Simulation summary

## Al(CH₃)₂ClF* dissociation to Al(CH₃)₂F* + Cl* on the (110) face of Al-terminated D0₂₃ (ZrAl3-type) ZrAl₃
harmonic transition-state theory on r2SCAN+rVV10//rev-vdW-DF2 results
remark: the same calculation in rev-vdW-DF2 missed its lab check on barriers; the barrier may be too low, as DFT didn't follow the whole path
log10 of the forward rate constant in s⁻¹ (200 °C): 6.6
log10 of the forward rate constant in s⁻¹ (300 °C): 7.6
log10 of the forward rate constant in s⁻¹ (400 °C): 8.3
log10 of the backward rate constant in s⁻¹ (300 °C, per site at unit coverages): 6.6

## Hf in P63/mmc, Ni migration by the vacancy mechanism, on Hf's site, paired with a vacancy of Hf
DFT (r2SCAN) results
remark: this method missed its lab check on differences between solutes
activation energy of diffusion with equilibrium vacancies: 3.14 eV
activation energy of diffusion at a fixed vacancy concentration: 0.62 eV